According to r²SCAN, an In atom (bonded to 5 O; 3.99 Å from the defect) at interstitial H (charge +1; as a hydroxyl; nearest metals In at 2.3 Å, Ga at 2.4 Å, Ga at 2.7 Å, In at 3.0 Å and In at 3.2 Å) in non-crystalline In-Ga oxide of metal composition In:Ga = 2:1 (remark: such values missed their lab check, which had only other elements; a learned potential made the glass) has a ¹¹⁵In nuclear quadrupole coupling constant (C_Q) of -272 MHz and a η<sub>Q</sub> of 0.59.
According to r²SCAN, an In atom (bonded to 5 O at 2.06 to 2.21 Å) in amorphous In-Ga-Zn oxide (In:Ga:Zn = 3:2:1) (defect-free, quenched sample 6) (remark: such values missed their lab check, which had only other elements; a learned potential made the glass) has a ¹¹⁵In nuclear quadrupole coupling constant (C_Q) of -225 MHz and a η<sub>Q</sub> of 0.77.
At the r²SCAN level, an In atom (bonded to 5 O; 2.82 Å from the defect) at an O vacancy with one H 2.8 Å away (charge -1; as H on metal; the missing O was bonded to 3 In; the metals nearest to the vacant site are In at 1.5 Å, In at 1.9 Å, In at 2.3 Å, In at 2.8 Å and In at 3.4 Å) in non-crystalline In-Zn oxide of metal composition In:Zn = 5:1 (remark: such values missed their lab check, which had only other elements; a learned potential made the glass; metals trap two of the electrons, and in HSE06 such forms are almost never as stable as charge +1) shows a ¹¹⁵In nuclear quadrupole coupling constant (C_Q) of 229 MHz and a η<sub>Q</sub> of 0.61.
At the LAK on r²SCAN geometries level, an In atom (bonded to 6 O; to 4 O without the defect; 3.95 Å from the defect) at an O vacancy (charge 0; the missing O was bonded to 3 In; nearest metals In at 1.7 Å, In at 2.1 Å, In at 3.4 Å, In at 3.6 Å and In at 3.8 Å) in amorphous In-Zn oxide (In:Zn = 2:1) (remark: such values missed their lab check, which had only other elements; a learned potential made the glass; it may ionize in a larger cell) shows a ¹¹⁵In nuclear quadrupole coupling constant (C_Q) of 250 MHz.
At the r²SCAN level, an In atom (bonded to 5 O; 3.95 Å from the defect) at an O vacancy (charge +2; the missing O was bonded to 3 In; nearest metals In at 2.2 Å, In at 2.3 Å, In at 2.4 Å, Ga at 3.6 Å and Ga at 3.8 Å) in non-crystalline In-Ga oxide of metal composition In:Ga = 3:1 (remark: such values missed their lab check, which had only other elements; a learned potential made the glass; includes a lasting rearrangement of the glass) shows a ¹¹⁵In nuclear quadrupole coupling constant (C_Q) of -267 MHz and a η<sub>Q</sub> of 0.77.